β-Si3N4(0001) with 6.0 NH2 and 6.0 NH per nm², etch step (*N)2(*NH)Si(OH) + H2O(g) + NH3(g) → (*N)2Si(OH)2···*NH2 + NH3(g) (H2O adding across the Si-N back bond (to *NH), with NH3 as the proton's relay), 1.50 nm² cell
functional: r2SCAN+rVV10
remark: not checked against measurements
coadsorption energy E_coads of both reactant molecules (negative = bound): -0.96 eV
E(separated products) − E(separated reactants): 1.16 eV
net energy change from separated reactants to separated products at the best site located: 0.96 eV
energy of the adsorbed products relative to the separated reactants: 0.70 eV

Ge(111) with a single hydrogen atom chemisorbed on each first-layer germanium atom, etch step (*Ge)GeH2(OH) + HF(g) + H2O(g) → *GeH + GeH2F(OH)(g) + H2O(g) (HF breaking the last Ge-Ge back bond, with H2O as the proton's relay), 1.25 nm² surface cell
functional: r2SCAN+rVV10
remark: not checked against measurements
coadsorption energy E_coads of both reactant molecules (negative = bound): -1.08 eV
E(separated products) − E(separated reactants): -0.08 eV
energy of the adsorbed products relative to the separated reactants: -0.61 eV
energy required to desorb both gaseous products: 0.53 eV

amorphous SiO2 with 2.1 OSiMe3 and 2.1 OH per nm², etch step (*O)3Si(OH) + HF(g) + H2O(g) → (*O)2SiF(OH) + *OH + H2O(g) (HF breaking the Si-O back bond, with H2O as the proton's relay), at the Si that starts bonded to O at 1.60, O at 1.61, O at 1.62 and O at 1.65 Å, whose 1.61 Å bond breaks, 1.45 nm² cell
functional: RPBE//r2SCAN+rVV10
remark: not checked against measurements; one patch of a glass that a learned potential made; one site of one small amorphous model
coadsorption energy E_coads of both reactant molecules (negative = bound): -0.57 eV
E(separated products) − E(separated reactants): 1.38 eV
net energy change from separated reactants to separated products at the best site located: -0.65 eV